{"formula": "CaTaN2", "sg": "R-3m, rhombohedral", "xc": "r2SCAN+DMFT at 600 K, paramagnetic", "m*/m_DFT from DMFT": 1.07, "equal-time local moment from DMFT [μ_B]": 1.497, "energy gap from paramagnetic DMFT [eV]": 0.0}
{"formula": "V3Co20B6", "sg": "Fm-3m", "xc": "PBEsol+DMFT at 600 K with a fixed double counting, paramagnetic", "energy gap from paramagnetic DMFT [eV]": 0.0, "m*/m_DFT from DMFT": 1.71, "DMFT electronic specific heat coefficient per formula unit [mJ/(mol K²)]": 245.6, "largest instantaneous local magnetic moment along one axis from DMFT [μ_B]": 1.87, "maximum persistent local moment μ_loc (one Cartesian component, paramagnetic DMFT) [μ_B]": 0.50}
{"formula": "MnPdSb6", "sg": "C2/m, monoclinic", "xc": "DFT-r2SCAN", "shear modulus μ [GPa]": 33, "tensile modulus [GPa]": 82}
{"formula": "Sc2CoZn", "sg": "P4/mmm, tetragonal", "case": "(103)-oriented surface", "xc": "DFT-r2SCAN", "surface energy γ [J/m²]": 1.63}
{"formula": "LaO(O2)", "sg": "Cmcm, orthorhombic", "xc": "r2SCAN+rVV10", "magnetic moment per atom [μB/atom]": 0.00}
{"formula": "SnIrTe", "sg": "P21/c", "xc": "derived from DFT (r2SCAN)", "starting DFT (r2SCAN) gap for G0W0 [eV]": 0.65}
{"formula": "AgZnInTe3", "sg": "Cm", "xc": "G0W0 with spin-orbit coupling", "calculated energy gap [eV]": 0.96}
{"formula": "InTaS2", "sg": "P-6m2", "xc": "DFT-r2SCAN", "mean atomic volume [Å3/atom]": 21.0}